{"compound": "Ti2Ni2GeSi", "space_group": "P21/m", "system": "(010) biaxial strain, ε = -0.5%", "method": "WC", "remark": "doubtful: the average over energy may be far from the value at the Fermi level itself, and can even change the other way", "density of states within about 0.4 eV of the Fermi level [states/eV per atom]": 0.555}
{"compound": "ordered Ga0.5Al0.5N", "space_group": "P3m1", "method": "PBE0", "calculated band gap [eV]": 4.7}
{"compound": "Pb2NbTiO6", "space_group": "P4/mmm", "method": "DFT (PBE)", "volume [Å³/atom]": 13}
{"compound": "alpha-sodium trioxovanadate(V)", "space_group": "C2/c", "system": "+1% biaxial (100) strain at constant perpendicular cell length", "method": "SevenNet-0 (machine-learned potential)", "energy relative to the unstrained cell [meV/atom]": 0.729, "mean in-plane stress, positive in tension [GPa]": 0.749}